- alpha-Al2O3 [R-3c], Sb on Al's site, charge -1, spin 1/2, about C3 symmetry, nucleus: Al with 6 O at 1.90 to 1.94 Å, 3.13 Å from the atom with the most spin: r²SCAN on HSE06 geometries (remark: the isotropic part lacks core polarization) isotropic ²⁷Al hyperfine coupling a -5.08 MHz, axial ²⁷Al hyperfine coupling b (A∥ = a + 2b) 0.48 MHz